{"formula": "CuMg7O8", "sg": "P4/mmm, tetragonal", "xc": "r2SCAN", "states at the Fermi level [per eV per atom]": 0.067}
{"formula": "MgCrV(PO4)2F2", "sg": "P-1, triclinic", "xc": "r2SCAN+U", "largest spin moment within a sphere [μB]": 2.45}